Computed values

Q: What does DFT (r2SCAN) give for ScLiS2 [R-3m]?
A: The highest polar LO phonon frequency is 404 cm-1.

Q: What does r²SCAN and r²SCAN+rVV10 give for ScAlTe3 [Ama2]?
A: The highest polar LO phonon frequency is 361 cm-1.

Task: estimate the DFT (r2SCAN) result for monoclinic WCaSr2O6.
Answer: highest polar LO phonon frequency 729 cm-1

Q: What does r²SCAN and r²SCAN+rVV10 give for digallium pentatelluride [Cmc21]?
A: The highest polar LO phonon frequency is 250 cm-1.

Q: What does DFT (r2SCAN) give for Mg4SrBa3F16 [Cm]?
A: The highest polar LO phonon frequency is 577 cm-1.

Q: What does DFT (r2SCAN) give for K3YB2O6 [Pnnm]?
A: The highest polar LO phonon frequency is 1338 cm-1.

Task: estimate the r²SCAN+U and HSE06 result for orthorhombic Nb2Ni4O9 [Pbcn].
Answer: highest polar LO phonon frequency 868 cm-1

Task: estimate the DFT (r2SCAN) result for ordered AgTe0.5S1.5 [Cc].
Answer: highest polar LO phonon frequency 367 cm-1

Q: What does r²SCAN and r²SCAN+rVV10 give for SnF4 [I4/mmm]?
A: The highest polar LO phonon frequency is 726 cm-1.

Task: estimate the r²SCAN and r²SCAN+rVV10 result for HfPbTl2S4 [C2/c].
Answer: highest polar LO phonon frequency 325 cm-1

Task: estimate the PBEsol+U result for IrGaCa2O6 [C2/m].
Answer: highest polar LO phonon frequency 710 cm-1

Q: What does r²SCAN+U and PBEsol+U give for CoGa2O4 [Imma]?
A: The highest polar LO phonon frequency is 704 cm-1.